Simulation summary

formula	theory	remark	ΔE of reaction with adsorbates at infinite separation [eV]
reaction cyclo[C(CH3)N(CH3)SiHN(CH3)]* → SiHN(C(CH3)(NCH3))(CH3)* on Ir(111)	r2SCAN+rVV10//rev-vdW-DF2	not checked against measurements	0.04
CH<sub>3</sub>OH(ads) → CH<sub>2</sub>OH(ads) + H(ads) on the W(110) surface	rev-vdW-DF2	not checked against measurements	-0.60
CH<sub>3</sub>CO(ads) → CH<sub>2</sub>CO(ads) + H(ads) on the Mo(110) surface	optB88-vdW//rev-vdW-DF2	not checked against measurements	-0.20
*Al(C2H5)Cl2 → *AlCl2 + *C2H5 on the Al-terminated (110) facet of Al3Ta	rev-vdW-DF2	this method puts whole depositions too far uphill	0.60